Calculated properties

Within PBE, WMo6C7 [P-6m2] (at 6 GPa) is found to have an electronic density of states near the Fermi level (within about 0.4 eV) of 0.216 states/eV per atom.
S$_3$TeV$_2$ [Imm2, no. 44] (keeping the Mo$_2$S$_3$Te lattice) was studied in PBE+D3(BJ), where its electronic density of states near the Fermi level (within about 0.4 eV) equals 0.613 states/eV per atom, its spin polarization near the Fermi level equals -17.35 % and its largest atomic spin magnetic moment equals 0.726 μB.
Within PBE, C$_3$Hf$_4$N$_3$Zr$_2$ [Cm, no. 8] ((010) biaxial strain, ε = -1.2%) is found to have an electronic density of states near the Fermi level (within about 0.4 eV) of 0.231 states/eV per atom, a ΔE vs. the undeformed cell of 5.950 meV atom⁻¹ and an average in-plane stress (tensile positive) of -6.598 GPa.
A sheet of NiO (on the lattice of SnO) was studied in PBEsol (remark: doubtful), where its electronic density of states near the Fermi level (within about 0.4 eV) equals 1.052 states/eV per atom, its ω$_{max}$(Γ) of the simulation cell equals 561.8 cm^-1 and its largest atomic spin magnetic moment equals 0.575 μB.
WAl2NbCo8 [P3m1] was studied in PBE, where its electronic density of states near the Fermi level (within about 0.4 eV) equals 1.206 states/eV per atom, its spin polarization near the Fermi level equals -11.40 % and its largest atomic spin magnetic moment equals 0.483 μB.
Mo3ReS8 [P-6m2, #187] (ε_biax = +0.8% in the (0001) plane) was studied in PBE+D3(BJ), where its electronic density of states near the Fermi level (within about 0.4 eV) equals 0.266 states/eV per atom, its ΔE vs. the undeformed cell equals 1.371 meV atom⁻¹ and its average in-plane stress (tensile positive) equals 1.666 GPa.
CSi$_5$ [P$\bar{6}$m2, no. 187] ((0001) biaxial strain, ε = +1%) was studied in revTPSS, where its electronic density of states near the Fermi level (within about 0.4 eV) equals 0.124 states/eV per atom.
Within PBEsol, Co$_2$Mn$_3$NiSi$_6$ [Cmmm, no. 65] (keeping the Mn$_3$Co$_2$NiGe$_6$ lattice) is found to have an electronic density of states near the Fermi level (within about 0.4 eV) of 0.648 states/eV per atom, a spin polarization near the Fermi level of 20.73 % and a largest atomic spin magnetic moment of 1.663 μB.
AlC$_3$Nb$_4$ [P6$_3$/mmc, no. 194] (sheared by +2.4% between the [1$\bar{1}$00] and [11$\bar{2}$0] axes) was studied in PBE, where its electronic density of states near the Fermi level (within about 0.4 eV) equals 0.297 states/eV per atom, its ΔE vs. the undeformed cell equals 3.647 meV atom⁻¹ and its tangential stress equals 3.637 GPa.
Within PBEsol, Hf$_3$Nb$_2$O$_{10}$ [I4/mmm, no. 139] ((001) biaxial strain, ε = -1.2%) (remark: doubtful: the average over energy may be far from the value at the Fermi level itself, and can even change the other way) is found to have an electronic density of states near the Fermi level (within about 0.4 eV) of 0.531 states/eV per atom.
Within r2SCAN, InMg [Pm$\bar{3}$m, no. 221] is found to have an electronic density of states near the Fermi level (within about 0.4 eV) of 0.347 states/eV per atom.
Within PBE, N$_6$Nb$_5$V [P$\bar{6}$m2, no. 187] ((11$\bar{2}$0) biaxial strain, ε = -1%) is found to have an electronic density of states near the Fermi level (within about 0.4 eV) of 0.279 states/eV per atom, a ΔE vs. the undeformed cell of 4.433 meV atom⁻¹ and an average in-plane stress (tensile positive) of -6.666 GPa.